Bismuth at the selenium position in Hg<sub>2</sub>S<sub>3</sub>SeZn<sub>2</sub> in No. 8 (substitution level 1/4) was studied in optPBE-vdW, where its computed gap between filled and empty levels equals 0.000 eV.
Within DFT (PBEsol), a neutral nitrogen-on-phosphorus antisite defect in Al<sub>3</sub>GaN<sub>3</sub>P in No. 38 (64-site supercell) is found to have a computed gap between filled and empty levels of 0.000 eV.
Hydrogen at the oxygen position (6-fold site) in CsNaO<sub>3</sub>Ti in No. 63 (substitution level 1/18) was studied in RS-DDH, where its computed gap between filled and empty levels equals 3.535 eV, its net spin moment of the cell equals 1 μB and its largest spin moment on one atom equals 0.682 μB.
Within TPSSh, scandium at the iron position in FeLa<sub>2</sub>LiO<sub>6</sub> in No. 148 (substitution level 1/4) (remark: not the ground state) is found to have a computed gap between filled and empty levels of 0.000 eV.
Within r2SCAN meta-GGA, rhenium at the mercury position in stannite-type Cu<sub>2</sub>HgSiTe<sub>4</sub> (substitution level 1/5) is found to have a computed gap between filled and empty levels of 0.000 eV.
Within DD-RSH-CAM, a neutral vacancy on the aluminum sublattice (6-fold site) in AlGaMgO<sub>4</sub> in No. 8 (28-site supercell) is found to have a computed gap between filled and empty levels of 1.668 eV, a net spin moment of the cell of 3 μB and a largest spin moment on one atom of 0.829 μB.
Neutral interstitial lithium in CrO<sub>8</sub>SbSc<sub>2</sub> in No. 65 (24-site supercell) was studied in DFT (PBEsol), where its computed gap between filled and empty levels equals 0.000 eV.
Ruthenium at the zirconium position in GeO<sub>4</sub>Zr in No. 15 (substitution level 1/4) was studied in DD-RSH-CAM, where its computed gap between filled and empty levels equals 3.683 eV, its net spin moment of the cell equals 2 μB and its largest spin moment on one atom equals 1.790 μB.